Simulation summary

TiCo2PdSi8 (space group P4/mmm, no. 123) | DFT (PBE) | density of states within about 0.4 eV of the Fermi energy: 0.327 states/eV per atom
HfTiO4 (space group C2/m, no. 12), +3% strain along the [010] axis, no transverse cell relaxation | DFT (PBEsol) | average nearest-neighbor distance ⟨dNN⟩: 1.946 Å | minimum distance from Ti to its nearest neighbors: 1.865 Å | longest center-to-vertex distance in the Ti coordination polyhedron: 2.220 Å
WTeMo2O12 (space group I4mm, no. 107) | HSE06@PBE | calculated Eg^dir: 2.726 eV
cubic GeTe (space group Fm-3m) | rev-vdW-DF2 | calculated bandgap energy: 0.35 eV; vs measured: GeTe (R3m): optical gap = 0.5 eV
RuSe2 (space group Pnnm, no. 58), same cell size and shape as FeSe2 | PET-MAD-S 1.6 (machine-learned potential) | isotropic shear modulus μ (Hill approximation): 115.6 GPa | Hill Young's modulus EH: 298.6 GPa
In (space group P6/mmm) | DFT (PBE) (remark: without LO-TO splitting) | top zone-centre optical mode: 93 1/cm
Sb2Te2Se, free-standing 2D crystal, biaxially strained in plane by +4% | PBE+D3(BJ) | calculated Eg^dir: 0.789 eV
Mo2AgTe4 (space group Fd-3m), on the lattice of Cr2AgTe4 | DFT (PBE) | net magnetization: 0.59 μB per atom
fluorite-type CoSi2 | PET-OMat-S (machine-learned potential) | lowest zone-center optical phonon frequency (negative if imaginary): 318.7 1/cm
YSc2AlN4 (space group Cm), +1.5% biaxial strain in the (100) plane, other dimensions held | r2SCAN meta-GGA | average nearest-neighbor distance ⟨dNN⟩: 2.151 Å | minimum distance from Al to its nearest neighbors: 2.011 Å | longest center-to-vertex distance in the Al coordination polyhedron: 2.193 Å
Fe6GaSn (space group P-6m2, no. 187), ferromagnetic (0001) planes stacked antiferromagnetically | SCAN | net magnetization: 0.10 μB per atom
CdAs (space group F-43m, no. 216) | LAK | calculated bandgap energy: 0.00 eV
HfSnSe4 (space group C2/m, no. 12), (100) in-plane biaxial strain of +1.2% | PBE+D3(BJ) | calculated Eg^dir: 0.694 eV
MgZn3S4 (space group P3m1, no. 156), (0001) in-plane biaxial strain of +0.75% | r2SCAN+D3(BJ) (remark: without LO-TO splitting) | top zone-centre optical mode: 398 1/cm
LaLuSc2O6 (space group R3, no. 146) | RPBE | E_f: -3.30 eV per atom
Fe4CoPtNi2 (space group P4mm) | PET-OMat-S (machine-learned potential) | C11: 130.3 GPa | C12: 208.2 GPa | C13: 132.7 GPa | C33: 257.6 GPa | C44: 91.77 GPa
Sc5N3P2 (space group R-3m, no. 166) | DFT-LDA | a: 3.263 Å | lattice constant c: 42.90 Å | crystal density: 4.140 g/cm3 | average nearest-neighbor distance ⟨dNN⟩: 2.302 Å
Ti2WSi2Ge4 (space group C2, no. 5), under uniaxial strain of +0.8% in the [010] direction | DFT (PBEsol) | atomic volume: 14.7 Å³/atom
Al2PSb (space group P-4m2), +2.4% uniaxial strain along [100] | PET-OMat-S (machine-learned potential) | ΔE vs. the undeformed cell: 4.315 meV/atom | σ (uniaxial, tension positive): 2.201 GPa
GaAlNP (space group P3m1, no. 156), (0001) in-plane biaxial strain of +0.8% | DFT (PBE) | lowest zone-center optical phonon frequency (negative if imaginary): 76.30 1/cm
W2MoSi6 (space group C222, no. 21), sheared by +2.25% between the [100] and [001] axes | mBJ | calculated bandgap energy: 0.00 eV
Pt8Ge3Si5 (space group Pm) | SevenNet-l3i5 (machine-learned potential) | E_f: -0.62 eV per atom
Cu2TlSe2O10 (space group C2/m, no. 12) | PBE+U | maximum local spin moment: 0.368 μB
FeAsS (space group P21/c), -0.75% biaxial strain in the (001) plane | DFT (PBEsol) | conduction-band effective mass: 2.49 m_0
Cd3S2Te (space group P3m1, no. 156), -3% biaxial strain parallel to (0001), zero out-of-plane strain | DFT (PBE) (remark: without LO-TO splitting) | top zone-centre optical mode: 293 1/cm
HfSi2N4 (space group Pm, no. 6) | WC | calculated bandgap energy: 2.37 eV
NiPt (space group R-3m), +3% shear strain between [0001] and [11-20] | DFT (PBEsol) | calculated bandgap energy: 0.00 eV; vs measured: unstrained Pt0.5Ni0.5 (alloy, disordered fcc, Fm-3m): band gap = 0 eV (a metal, no gap)
In2GaAlO6 (space group P-6m2, no. 187), (11-20) in-plane biaxial strain of -2% | rSCAN (remark: doubtful) | directional harmonic mean hole mass ⟨1/mh*⟩⁻¹: 1.819 m_0
W2Mo3N5 (space group P-6m2, no. 187), (0001) in-plane biaxial strain of -0.8% | PET-MAD-S 1.6 (machine-learned potential) | ΔE vs. the undeformed cell: 2.142 meV/atom | average in-plane stress (tensile positive): -4.343 GPa
NiMo (space group P-6m2, no. 187) | r2SCAN+rVV10 | lowest zone-center optical phonon frequency (negative if imaginary): 154.5 1/cm
CdZnSSe (space group R3m, no. 160) | PBEsol+U | atomic volume: 23.1 Å³/atom
Cs2LaYZn2Te6 (space group C2/m, no. 12), +2% strain along the [001] axis, no transverse cell relaxation | PET-OMat-S (machine-learned potential) | ΔE vs. the undeformed cell: 2.249 meV/atom | σ (uniaxial, tension positive): 0.901 GPa